First-principles data

Task: estimate the r2SCAN result for HfMn2B4 (Immm).
Answer: maximum magnetic moment on an individual atom 2.45 Bohr magnetons, spontaneous magnetization 0.87 T, Fermi-level spin polarization magnitude 6 % and energy of the lowest non-ferromagnetic order relative to the ferromagnetic state 16 meV per magnetic atom

Q: What does r2SCAN give for NNiSr (Pnma, no. 62) (remark: the magnetic order is undecided)?
A: The net spin moment is 0.11 μB/atom.

Q: What does r2SCAN give for FeMn3Pd9Ti3 (P-3m1, no. 164)?
A: The E_f is -0.43 eV atom⁻¹.

Q: What does r2SCAN give for Ba3CS (C2/m, no. 12)?
A: The volume is 40.5 A^3/atom.